DFT results

crystal	case	functional	calculated bandgap energy [eV]
AuGa intermetallic	thin film exposing the (10-10) face, about 10 Å thick, with In for the outermost Ga	DFT (r2SCAN)	0.00